Calculated properties

Formula, Symmetry, Method, a-axis lattice constant [Å], Unit-cell parameter c [Å], Crystallographic density Dx [g/cm³], avg. NN distance rNN [Å], Shortest La–neighbor distance in the first coordination shell [Å], Longest center-to-vertex distance in the La coordination polyhedron [Å]
Ga3 La1 Zn1, I-4m2, DFT (r2SCAN), 4.348, 10.46, 6.943, 2.682, 3.314, 3.401